Calculated properties

r2SCAN ΔSCF on r2SCAN+rVV10 geometries gives an Al atom (in C3H9Al, which has no bond to the surface; bonded to 3 C) of the adsorbed product of the step O-SiMe3* + Al2Me6 → O-Al2Me5* + SiMe4 (earlier: SiMe3(NMe2) binds at O-H and loses NMe2 as HNMe2) on hydroxylated α-Al2O3(0001), with 15.3 bridging OH per nm² (coverage 0.73 per nm²) (remark: its lab check passed, but had no case like this; its calibration, in a metal, may not carry over; the product may have lower forms) a core-level Al 2p3/2 binding energy (from the vacuum level of the adsorbate-free surface, calibrated to one measured line) of 77.24 eV.
PBEsol ΔSCF on r2SCAN+rVV10 geometries predicts that a surface Al atom (bonded to 3 N, and to C of the adsorbate; 0.1 Å above the adsorbate-free surface's top heavy atom) beside intact adsorbed GaMe3 on clean (10-10) surface of AlN (coverage 1.08 per nm²) (remark: its lab check passed, but had no case like this; partly dissociated, with a bond stretched by over 18%; its calibration, in a metal, may not carry over; at best metastable, as a reacted form is lower) has a core-level Al 2p3/2 binding energy (from the vacuum level of the adsorbate-free surface, calibrated to one measured line) of 77.50 eV.
PBEsol ΔSCF on r2SCAN+rVV10 geometries gives a surface Al atom (bonded to 6 Ni and 4 Al, and to O of the adsorbate; 0.1 Å above the adsorbate-free surface's top heavy atom; one of 2 alike) beside reacted CO2 (split into O (on Al and Ni) and CO (on Ni)) on bare NiAl(110) (coverage 1.08 per nm²) (remark: its lab check passed, but had no case like this; its calibration, in a metal, may not carry over; other products may be lower) a core-level Al 2p3/2 binding energy (from the Fermi level, calibrated to one measured line) of 72.85 eV.
r2SCAN ΔSCF on r2SCAN+rVV10 geometries predicts that a surface Al atom (bonded to 6 Ru and 3 Al, and to 2 C and W of the adsorbate; 0.1 Å below the adsorbate-free surface's top heavy atom) beside intact adsorbed W(CO)6 on clean (110) surface of RuAl (coverage 1.00 per nm²) (remark: its lab check passed, but had no case like this; its calibration, in a metal, may not carry over; at best metastable, as a reacted form is lower) has a core-level Al 2p3/2 binding energy (from the Fermi level, calibrated to one measured line) of 72.44 eV.